DFT results

1. CH$_3$Cl adsorbed on the Ni (111) facet: rev-vdW-DF2 closest Cl(ads)–Ni(surf) contact 2.35 Å, d(C–H) in the adsorbate 1.09 Å, d(C–Cl) in the adsorbate 1.82 Å